DFT results

According to r2SCAN, an O atom (neighbours Ga at 1.92 Å (which has 5 O), In at 2.18 Å (4 O), In at 2.35 Å (6 O), In at 2.36 Å (6 O); 4.12 Å from the defect) at an O vacancy with one H 2.5 Å away (charge 0; as H on metal; the missing O was bonded to 2 In and 2 Zn; the metals nearest to the vacant site are In at 2.3 Å, Zn at 2.4 Å, Zn at 2.4 Å, In at 2.8 Å and Zn at 2.9 Å) in InGaZnO4 with an amorphous structure (remark: not checked against measurements; a learned potential made the glass; it may ionize in a larger cell; this form is never the stable one in HSE06) has a ¹⁷O Fermi contact term of -121 MHz, a principal value of A(¹⁷O) with the smallest magnitude of -112 MHz, an oxygen-17 principal hyperfine parameter A of intermediate magnitude of -112 MHz and an oxygen-17 principal hyperfine parameter A of largest magnitude of -138 MHz. At the PBEsol ΔSCF on r2SCAN+rVV10 geometries level, a Cl atom (bonded to Si; one of 2 alike) of intact adsorbed SiCl2 on silanol-terminated α-quartz SiO2(0001) slab (geminal SiOH: 9.7 nm⁻²) (adsorbed at an areal density of 0.70/nm²) (remark: its lab check passed, but had no case like this) shows a Cl 2p3/2 binding energy (referenced to the vacuum level of the adsorbate-free surface, calibrated to one measured line) of 204.51 eV.